crystal	symmetry	case	method	largest lasting moment of a d shell in the paramagnet [μB]	largest instantaneous moment of a d shell [μB]
Zr2VFe3	No. 166	W_Zr, 1 in 8	PBEsol+DMFT	0.811	1.987
anatase TiO2	I41/amd	(101) surface, 7.0 Å film	PBEsol+DMFT	0.031	1.188